formula; symmetry; system; theory; zero-frequency IPA refractive index n(0); long-wavelength birefringence in the independent-particle approximation
trigonal K3Sc(BO3)2; P-3m1; gap: own, wavelength: 589, thickness: 500; r²SCAN with independent particles and r²SCAN0's gap, at long wavelengths; 1.611; 0.043
rhombohedral BaGa2Sb2O7; R32; gap: HSE06, wavelength: 589, thickness: 500; r²SCAN with independent particles and HSE06's gap, at long wavelengths; 1.83; 0.079